Calculated properties

BeSe (P4/nmm), iodine atom occupying a selenium lattice site, sublattice concentration 1/16 by HSE06+D3(BJ) → theoretical largest energy gap near the Fermi level 3.215 eV, theoretical gap between the highest occupied and lowest unoccupied levels 0.000 eV; vs experimental value: undoped BeSe (adamantine, F-43m): band gap 4.3 eV (300 K)
Rb2HOBr (P2_1/m), (010) face, t_film = 8.8 Å by PBEsol → E_vac − E_VBM 4.64 eV
CoYb3 (Pnma), (100) face, t_film = 10.7 Å by r2SCAN → ⟨dNN⟩ 2.742 Å, film thickness measured between the outermost atomic centers 9.896 Å, minimum interatomic distance 2.599 Å
ordered In0.5Ga0.5P (Cm) by DD-r2SCANH → theoretical band gap 1.84 eV; vs experimental value: In0.5Ga0.5P (phase not stated): band gap 1.83 eV (p-type layer in tandem cell)
Li2CuO2 (C2/m), S substituting for O, 1 in 12 by SevenNet-l3i5 (machine-learned potential) → ΔE_sub 2.36 eV
ReMoS4 (Pm) by PET-OMat-S+D3(BJ) (machine-learned potential) → heat of formation -0.75 eV per atom
Ni2Co3O8 (C2/m) by vdW-DF → N(E) within ~0.4 eV of EF 0.594 states/eV per atom, spin polarisation of the electronic states near the Fermi level -4.18 %, maximum site-projected spin moment 1.179 μB
MnCuBaSe3 (Cmcm) by optB88-vdW → magnetization M 0.68 μB per atom
A15 SnTa3, lanthanum atom occupying a tantalum lattice site, sublattice concentration 1/24 by LDA → N(E) within ~0.4 eV of EF 0.970 states/eV per atom
AlIrNbLi (F-43m), neutral lithium-on-iridium antisite, vs. pure elements, 32 atoms/cell by optB88-vdW (remark: doubtful: it includes the strain energy of another functional's geometry) → ΔEf 4.89 eV
RhRuTaGe (I-4m2), (100) face, t_film = 8.0 Å by HSE06 → WF 4.60 eV
Ge5Si (P2_1/m), (001) face, H-terminated 9.7 Å slab by MACE-MPA-0 (machine-learned potential) → surface formation energy with respect to the bulk and H2 molecules 0.194 J/m^2
HfS2 (R-3m), sheet, 4 layers by WC → average electron effective mass 0.42 m_0
PdTa5 (P4/mmm), (110) face, t_film = 4.6 Å by HSE06 → WF 4.69 eV
BiAsSe3 (R3m) by vdW-DF-C09 → elastic constant C33 48.26 GPa, elastic constant C44 32.42 GPa, VRH Poisson's ratio 0.239
Zr3Lu4O12 (P-1), neutral vacant oxygen site (site 6 of 6), vs. pure elements, 38 atoms/cell by MACE-MPA-0 (machine-learned potential) → ΔEf 5.63 eV